Simulation summary

## extra Ni atom in OSG (SiCOH) with a methyl group on every Si, 0 charge state, average over supercells
r2SCAN+rVV10 on r2SCAN geometries results
remark: not checked against measurements; the glass is a bond-switching model
barrier for 10 Å migration out of its deepest site: 1.34 eV

## rhombohedral LaAlO3 in R-3c, interstitial H, net spin 1 μB at charge 0 and 0 μB at charge -1
r2SCAN results
remark: one charge is never the lowest (negative U); such values missed their lab check
relaxation energy in charge state 0, from the equilibrium geometry of charge state -1: 1.28 eV
relaxation energy in charge state -1, from the equilibrium geometry of charge state 0: 1.98 eV

## amorphous gallium-zinc oxide (5:1 Ga:Zn), O atom (of a hydroxyl; neighbours Ga at 1.84 Å (which has 4 O), Ga at 1.95 Å (5 O); H at 0.977 Å; 0.98 Å from the defect) at interstitial H (charge +1; as a hydroxyl; nearest metals Ga at 2.4 Å, Ga at 2.4 Å, Ga at 2.8 Å, Zn at 2.9 Å and Ga at 3.0 Å)
LAK ΔSCF on r2SCAN geometries results
remark: a learned potential made the glass; without the cell's charged background, about 0.2 eV higher per unit of positive charge
EB(O 1s) − ⟨EB(O 1s, defect-free film)⟩: 2.04 eV

## copper in No. 225, Co randomly substituted for Cu, 2.9 per 100 host sites, ferromagnetic initial configuration, static lattice, directionally averaged
LDA + Kubo-Greenwood on PBEsol geometries results
remark: functionals differ widely on it; a cell was relaxed with other moments than it ended with
spin-up residual resistivity (spin parallel to the initial moments): 5.9 μΩ-cm
spin-resolved residual resistivity for spin opposite to the starting magnetization: 42 μΩ-cm

## aqueous H₂O₂ + HF oxidation of the Si–H bond of SiH–H on the edge of a Si₁₀ cage (H-capped cluster model of Si(100)), extra explicit H2O: 3, etchant: 1 M and preassociated, oxidation: single-step
ωB97M-V/SMD//B3LYP-D4 results
remark: this method missed its lab check
ΔEel(separated reactants → reactant complex): -24.6 kJ/mol
electronic energy of the transition state relative to the separated reactants (Si-O forms, H-O forms, Si-H breaks, O-O breaks and 4 H transfers): 89.0 kJ/mol
electronic energy of the product complex relative to the isolated reactants: -448.0 kJ/mol

## amorphous In-Ga-Zn oxide (In:Ga:Zn = 1:4:1), O atom (bonded to 1 In and 2 Ga; 2.96 Å from the defect) (the lower in shift of 2 such) at an O vacancy (charge +2; the missing O was bonded to 1 In, 2 Ga and 1 Zn; nearest metals In at 2.4 Å, Ga at 2.5 Å, Zn at 2.7 Å, Ga at 2.8 Å and Zn at 3.2 Å)
r2SCAN results
remark: not checked against measurements; a learned potential made the glass; includes a lasting rearrangement of the glass; without the cell's charged background, about 0.2 eV higher per unit of positive charge; with the core hole its sign may differ
initial-state chemical shift of the O 1s binding energy from its mean in the defect-free film: -0.21 eV
initial-state ΔBE(O 1s) vs. the same atom without the defect: 0.20 eV

## gaseous ZnMe(OCH2CF3), name: methyl(2,2,2-trifluoroethoxo)zinc
G0W0@ωB97X-D3(BJ)//ωB97X-D3(BJ) results
ionisation energy of occupied level 1, counted from the highest, degenerate levels grouped: 10.5 eV

## the reaction HfCpN* + H* → HfN* + CpH* on Hf/N-terminated HfN(100)
r2SCAN+rVV10//rev-vdW-DF2 results
remark: the same calculation in rev-vdW-DF2 missed its lab check; the saddle is only one stage's, and another may be higher; DFT didn't follow the whole path
energy barrier measured from the isolated adsorbed reactants: 2.32 eV

## monoclinic HfO2 in P21/c, F on O's site next to S on O's site, charge 0, spin 1/2, on the O site with 3 Hf at a mean 2.08 Å and the O site with 3 Hf at a mean 2.08 Å, about C1 symmetry, nucleus: S with 4 Hf at 2.40 to 3.03 Å, 1 F at 2.63 Å and 2 O at 2.73 to 2.75 Å, part of the defect, 2.4 Å from the atom with the most spin
r2SCAN on HSE06 geometries results
remark: this charge is never the stable one; the isotropic part lacks core polarization
isotropic component of the sulfur-33 hyperfine interaction: -3.35 MHz
uniaxial hyperfine constant (A∥ − a)/2 of sulfur-33: 0.42 MHz

## 5-fold site on the GaF₃(011̄2) surface, top Ga atom (originally bonded to 5 F) carrying 2 CO, periodic surface cell, 2.01 nm² in area
r2SCAN+rVV10 results
remark: a state may be metastable
Bader charge of the Ga atom: 2.12 e
combined Bader charge of the ligands: 0.17 e
Ga atom outward displacement: 2.38 angstrom
minimum Ga-surface bond length: 1.88 angstrom
number of remaining Ga–surface bonds: 3

## the gas-phase protolysis Rh(OH)2F4 + H2O → Rh(OH)3F3 + HF
CCSD(T)//ωB97X-D3(BJ) results
remark: the same calculation in ωB97M-V missed its lab check on transition metals' reaction enthalpies; a large T1 diagnostic
298 K reaction enthalpy: -25.1 kJ/mol

## interstitial O atom in the vicinity of the a-HfO₂/a-In₃GaZn₂O₈ interface, a-HfO₂, distance to interface 2 = 0.8 Å, q = 0: bonds to 3 Hf + 1 Zn, q = -2: bonds to 3 Hf + 1 Zn
HSE06 results
remark: one site in one model
net spin magnetic moment in charge state -2: 0.00 μB
distance from the O atom to its nearest bonded neighbor, Hf, in the -2 charge state: 2.113 angstrom
IAO partial charge on O (charge state -2): -0.88 e